wurtzite ZnO, substitutional Re impurity at the Zn site (Re_Zn), charge +2, spin 3/2, about Cs symmetry, nucleus: Zn with 4 O at 1.94 to 1.99 Å, 3.55 Å from the atom with the most spin, mean of 2 alike
functional: r2SCAN on HSE06 geometries
⁶⁷Zn quadrupolar coupling constant C_Q: 13.8 MHz
spin-up minus spin-down electron count in the atom's Voronoi cell: 0.018 electrons